First-principles data

With LDA, we obtain for neutral S_Ge (site 7 of 7) in Ge7S2SeTe4 (Cm) (42-atom host supercell, chemical potentials taken from the elemental phases) (remark: doubtful: it includes the strain energy of another functional's geometry) a formation energy E_f of 0.93 eV.
Calculations on neutral O_i in Y3Zn2Ga (P4/mmm) (24-atom host supercell, chemical potentials taken from the elemental phases) with HSE06 (remark: doubtful: it includes the strain energy of another functional's geometry) yield a formation energy E_f of -4.31 eV.
Calculations on Ta2W2Se7Te (Pm) with rev-vdW-DF2 yield an average DOS within approximately ±0.4 eV of the Fermi level of 0.489 states/eV per atom.
With r2SCAN, we obtain for Th2Pb2IBr11 (P1) (remark: doubtful) a hole effective mass mh* harmonically averaged over directions of 0.805 m_e.
Calculations on BSb (P42/mnm) with TASK yield a hole effective mass mh* harmonically averaged over directions of 0.236 m_e.
With HISS+SOC, we obtain for the Cs2Y2S3Te(11-20) surface (P3m1) (10.3 Å thin film) a theoretical Eg of 2.57 eV.
Calculations on neutral Si_i in BaMg2PtSi (I4mm) (25-atom host supercell, chemical potentials taken from the elemental phases) with MACE-MPA-0 (machine-learned potential) yield a formation energy E_f of 1.03 eV.
Calculations on neutral Hf_Al (next to 8 Al and 4 Hf) in HfCr2Al5 (C2/m) (supercell size: 32 atoms) with r2SCAN yield a mean radial shift ⟨Δr⟩ of the defect's first neighbours (negative if inward) of 0.034 angstrom and a greatest distance moved by any host atom of 0.098 angstrom.
With PBEsol, we obtain for Ir_Ge (site 3 of 3) in triclinic CaGe2O5 (substituted fraction x = 1/8) a theoretical energy of the lowest unoccupied state relative to the highest occupied state of 0.577 eV.
Calculations on Bi_Ta (6-fold site) in TaN (P-62m) (substituted fraction x = 1/18) with vdW-DF-C09 yield an average DOS within approximately ±0.4 eV of the Fermi level of 0.144 states/eV per atom.
Calculations on the (10-10) surface of Sr2YS3 (P-3m1) (10.5 Å film) with HSE06 yield an average DOS within approximately ±0.2 eV of the Fermi level of 0.299 states/eV per atom.
With LDA, we obtain for BeHg3S4 (Amm2) (remark: doubtful: the gap is so narrow that the bands may be crossed or inverted) a theoretical Eg of 0.08 eV.
With r2SCAN, we obtain for a neutral C vacancy (next to 3 Si and 1 W) in WTiSi3C5 (P3m1) (40-atom cell) an average DOS within approximately ±0.4 eV of the Fermi level of 0.259 states/eV per atom.
Calculations on Mn_Cr in WCr4Al (F-43m) (substituted fraction x = 1/16) with MACE-MPA-0 (machine-learned potential) yield a substitution energy of 0.00 eV.
With r2SCAN, we obtain for Sn substituting for P (next to 1 La, 2 Sc and 3 Y) in LaY2ScP4 (P2/m) (1 in 16) a substitution energy of 2.87 eV.
With HSEsol, we obtain for a sheet of Mo3S5Te (remark: doubtful) an ionization energy of 5.66 eV.